| crystal | theory | remark | result |
|---|---|---|---|
| Ir(CH₂CCH₂)(CO)₃* → Ir(CO)₃* + CH₂CCH₂* reaction on silicon-terminated IrSi(011) (axes b < a < c) | harmonic transition-state theory on r2SCAN+rVV10//rev-vdW-DF2 | the same calculation in rev-vdW-DF2 missed its lab check on barriers | log10(k1/s⁻¹), forward step, T = 200 °C 5.6; log10(k1/s⁻¹), forward step, T = 300 °C 7.0; log10(k1/s⁻¹), forward step, T = 400 °C 7.9; lg(k_rev/s⁻¹) at 300 °C, site-normalised, unit coverages 4.0 |
| the reaction SiHBr2* → SiHBr* + Br* on Si-terminated tetragonal MoSi2(112) | r2SCAN+rVV10//rev-vdW-DF2 | the same calculation in rev-vdW-DF2 missed its lab check; the saddle is mainly another motion than the bond's breaking | activation energy from the adsorbed reactant 0.20 eV |